[evGW0@r2SCAN] Al2Ga2SnAs2Se (C2): computed electronic band gap = 1.5 eV